DFT results

DFT-r2SCAN gives Pt2ZnAl intermetallic in I4/mmm an imaginary dielectric function ε_2 (interband only) at 0.5 eV of 22, an imaginary dielectric function ε_2 (interband only) at 0.75 eV of 13, an imaginary dielectric function ε_2 (interband only) at 1 eV of 13, an imaginary dielectric function ε_2 (interband only) at 1.25 eV of 12, an imaginary dielectric function ε_2 (interband only) at 1.5 eV of 10 and an imaginary dielectric function ε_2 (interband only) at 2 eV of 8.3.